Computed values

r2SCAN+rVV10 run on TiP2S8 [P-4n2], at 300 K finished: cubic anharmonicity of the forces at classical thermal amplitudes as a percentage of the harmonic term = 17, 100 × τ_4ph⁻¹/τ_total⁻¹ for heat-carrying modes = 10, coherences' conductivity κC as a percentage of total lattice thermal conductivity = 19
r²SCAN run on SmBi2O4I [P4/mmm], at 600 K finished: cubic anharmonicity of the forces at classical thermal amplitudes as a percentage of the harmonic term = 22, 100 × τ_4ph⁻¹/τ_total⁻¹ for heat-carrying modes = 22, coherences' conductivity κC as a percentage of total lattice thermal conductivity = 11
r2SCAN+U run on tetragonal WTaCaO6 [P42nm], at 600 K finished: cubic anharmonicity of the forces at classical thermal amplitudes as a percentage of the harmonic term = 20, 100 × τ_4ph⁻¹/τ_total⁻¹ for heat-carrying modes = 13, coherences' conductivity κC as a percentage of total lattice thermal conductivity = 21
r2SCAN+rVV10 run on tetragonal Ta2Se [P4/nmm], at 600 K finished: cubic anharmonicity of the forces at classical thermal amplitudes as a percentage of the harmonic term = 20, 100 × τ_4ph⁻¹/τ_total⁻¹ for heat-carrying modes = 10, coherences' conductivity κC as a percentage of total lattice thermal conductivity = 2
r²SCAN run on orthorhombic Na2GeO3 [Cmc21], at 600 K finished: cubic anharmonicity of the forces at classical thermal amplitudes as a percentage of the harmonic term = 26, 100 × τ_4ph⁻¹/τ_total⁻¹ for heat-carrying modes = 18, coherences' conductivity κC as a percentage of total lattice thermal conductivity = 21
r²SCAN run on orthorhombic SbO5As [P212121], at 300 K finished: cubic anharmonicity of the forces at classical thermal amplitudes as a percentage of the harmonic term = 14, 100 × τ_4ph⁻¹/τ_total⁻¹ for heat-carrying modes = 10, coherences' conductivity κC as a percentage of total lattice thermal conductivity = 4
r²SCAN run on monoclinic Er2OS2 [P21/c], at 600 K finished: cubic anharmonicity of the forces at classical thermal amplitudes as a percentage of the harmonic term = 22, 100 × τ_4ph⁻¹/τ_total⁻¹ for heat-carrying modes = 9, coherences' conductivity κC as a percentage of total lattice thermal conductivity = 16
r2SCAN+U run on monoclinic FeCa5O6 [C2/m], at 600 K finished: cubic anharmonicity of the forces at classical thermal amplitudes as a percentage of the harmonic term = 21, 100 × τ_4ph⁻¹/τ_total⁻¹ for heat-carrying modes = 25
r²SCAN run on trigonal Cr2S3, at 300 K finished: cubic anharmonicity of the forces at classical thermal amplitudes as a percentage of the harmonic term = 16, 100 × τ_4ph⁻¹/τ_total⁻¹ for heat-carrying modes = 4
r²SCAN run on trigonal Ca2SF2 [P-3m1], at 600 K finished: cubic anharmonicity of the forces at classical thermal amplitudes as a percentage of the harmonic term = 27, 100 × τ_4ph⁻¹/τ_total⁻¹ for heat-carrying modes = 19, coherences' conductivity κC as a percentage of total lattice thermal conductivity = 14
r2SCAN+rVV10 run on monoclinic ErTlP2Se6 [P21], at 600 K finished: cubic anharmonicity of the forces at classical thermal amplitudes as a percentage of the harmonic term = 25, 100 × τ_4ph⁻¹/τ_total⁻¹ for heat-carrying modes = 16, coherences' conductivity κC as a percentage of total lattice thermal conductivity = 33
r²SCAN run on triclinic BaSc2P4O14 [P-1], at 600 K finished: cubic anharmonicity of the forces at classical thermal amplitudes as a percentage of the harmonic term = 18, 100 × τ_4ph⁻¹/τ_total⁻¹ for heat-carrying modes = 18, coherences' conductivity κC as a percentage of total lattice thermal conductivity = 33
r²SCAN run on monoclinic AuAgSr2O4 [C2/m], at 300 K finished: cubic anharmonicity of the forces at classical thermal amplitudes as a percentage of the harmonic term = 21, 100 × τ_4ph⁻¹/τ_total⁻¹ for heat-carrying modes = 8, coherences' conductivity κC as a percentage of total lattice thermal conductivity = 3
r²SCAN run on monoclinic CuDy2B8O16 [P21/c], at 600 K finished: cubic anharmonicity of the forces at classical thermal amplitudes as a percentage of the harmonic term = 17, 100 × τ_4ph⁻¹/τ_total⁻¹ for heat-carrying modes = 20, coherences' conductivity κC as a percentage of total lattice thermal conductivity = 38
r2SCAN+rVV10 run on Sn2WO5 [P21/c], at 300 K finished: cubic anharmonicity of the forces at classical thermal amplitudes as a percentage of the harmonic term = 15, 100 × τ_4ph⁻¹/τ_total⁻¹ for heat-carrying modes = 12, coherences' conductivity κC as a percentage of total lattice thermal conductivity = 28
r2SCAN+U run on monoclinic Mn3SiS2F6 [C2], at 300 K finished: cubic anharmonicity of the forces at classical thermal amplitudes as a percentage of the harmonic term = 16, 100 × τ_4ph⁻¹/τ_total⁻¹ for heat-carrying modes = 22, coherences' conductivity κC as a percentage of total lattice thermal conductivity = 21
r2SCAN+rVV10 run on MgHgSn2P4 [I-4], at 600 K finished: cubic anharmonicity of the forces at classical thermal amplitudes as a percentage of the harmonic term = 25, 100 × τ_4ph⁻¹/τ_total⁻¹ for heat-carrying modes = 36, coherences' conductivity κC as a percentage of total lattice thermal conductivity = 6
r²SCAN run on monoclinic Cu2Ba4O7 [P21/c], at 600 K finished: cubic anharmonicity of the forces at classical thermal amplitudes as a percentage of the harmonic term = 26, 100 × τ_4ph⁻¹/τ_total⁻¹ for heat-carrying modes = 10, coherences' conductivity κC as a percentage of total lattice thermal conductivity = 18
r²SCAN run on Sm3GaO6 [Cmc21], at 300 K finished: cubic anharmonicity of the forces at classical thermal amplitudes as a percentage of the harmonic term = 16, 100 × τ_4ph⁻¹/τ_total⁻¹ for heat-carrying modes = 5, coherences' conductivity κC as a percentage of total lattice thermal conductivity = 7
r²SCAN run on monoclinic WYN3 [Pm], at 600 K finished: cubic anharmonicity of the forces at classical thermal amplitudes as a percentage of the harmonic term = 18, 100 × τ_4ph⁻¹/τ_total⁻¹ for heat-carrying modes = 8, coherences' conductivity κC as a percentage of total lattice thermal conductivity = 3
r2SCAN+rVV10 run on orthorhombic Al2Te2Se [Imm2], at 600 K finished: cubic anharmonicity of the forces at classical thermal amplitudes as a percentage of the harmonic term = 25, 100 × τ_4ph⁻¹/τ_total⁻¹ for heat-carrying modes = 27, coherences' conductivity κC as a percentage of total lattice thermal conductivity = 3
r²SCAN run on monoclinic Be2Si2As3P [C2], at 300 K finished: cubic anharmonicity of the forces at classical thermal amplitudes as a percentage of the harmonic term = 15, 100 × τ_4ph⁻¹/τ_total⁻¹ for heat-carrying modes = 7, coherences' conductivity κC as a percentage of total lattice thermal conductivity = 0.00
r²SCAN run on orthorhombic GaGd3O6 [Cmc21], at 600 K finished: cubic anharmonicity of the forces at classical thermal amplitudes as a percentage of the harmonic term = 23, 100 × τ_4ph⁻¹/τ_total⁻¹ for heat-carrying modes = 9, coherences' conductivity κC as a percentage of total lattice thermal conductivity = 19
r2SCAN+U run on cubic Sc2MnO4 [Fd-3m], at 600 K finished: cubic anharmonicity of the forces at classical thermal amplitudes as a percentage of the harmonic term = 22, 100 × τ_4ph⁻¹/τ_total⁻¹ for heat-carrying modes = 8, coherences' conductivity κC as a percentage of total lattice thermal conductivity = 8
r2SCAN+U run on monoclinic Fe2VP3O12 [C2/c], at 300 K finished: cubic anharmonicity of the forces at classical thermal amplitudes as a percentage of the harmonic term = 13, 100 × τ_4ph⁻¹/τ_total⁻¹ for heat-carrying modes = 21, coherences' conductivity κC as a percentage of total lattice thermal conductivity = 35
r²SCAN run on huntite-type GdAl3B4O12, at 300 K finished: cubic anharmonicity of the forces at classical thermal amplitudes as a percentage of the harmonic term = 12, 100 × τ_4ph⁻¹/τ_total⁻¹ for heat-carrying modes = 6, coherences' conductivity κC as a percentage of total lattice thermal conductivity = 6
r²SCAN run on orthorhombic WTbB4 [Pbam], at 600 K finished: cubic anharmonicity of the forces at classical thermal amplitudes as a percentage of the harmonic term = 16, 100 × τ_4ph⁻¹/τ_total⁻¹ for heat-carrying modes = 4, coherences' conductivity κC as a percentage of total lattice thermal conductivity = 3
r2SCAN+rVV10 run on Ba4OCl6 [P63mc], at 300 K finished: cubic anharmonicity of the forces at classical thermal amplitudes as a percentage of the harmonic term = 21, 100 × τ_4ph⁻¹/τ_total⁻¹ for heat-carrying modes = 10, coherences' conductivity κC as a percentage of total lattice thermal conductivity = 18
r²SCAN run on Y2VO4(AsO4) [I-4m2], at 600 K finished: cubic anharmonicity of the forces at classical thermal amplitudes as a percentage of the harmonic term = 20, 100 × τ_4ph⁻¹/τ_total⁻¹ for heat-carrying modes = 12, coherences' conductivity κC as a percentage of total lattice thermal conductivity = 13
r²SCAN run on SrMoN3 [P1], at 300 K finished: cubic anharmonicity of the forces at classical thermal amplitudes as a percentage of the harmonic term = 15, 100 × τ_4ph⁻¹/τ_total⁻¹ for heat-carrying modes = 9, coherences' conductivity κC as a percentage of total lattice thermal conductivity = 3
r2SCAN+rVV10 run on matlockite-type BaBrF [P4/nmm], at 300 K finished: cubic anharmonicity of the forces at classical thermal amplitudes as a percentage of the harmonic term = 20, 100 × τ_4ph⁻¹/τ_total⁻¹ for heat-carrying modes = 14, coherences' conductivity κC as a percentage of total lattice thermal conductivity = 4
r²SCAN run on rhombohedral HfMgO3 [R3c], at 600 K finished: cubic anharmonicity of the forces at classical thermal amplitudes as a percentage of the harmonic term = 20, 100 × τ_4ph⁻¹/τ_total⁻¹ for heat-carrying modes = 8, coherences' conductivity κC as a percentage of total lattice thermal conductivity = 9